DFT results

We ran r2SCAN+rVV10 on RhPt3Bi8 [P2/m] and found that its heat of formation is -0.26 eV atom⁻¹.